Simulation summary

According to MACE-MPA-0 (machine-learned potential), Ge substituting for As (4-fold site) in La2Rh4NiAs3 (space group C222) (1 in 9) has a substitutional energy of 0.2 eV.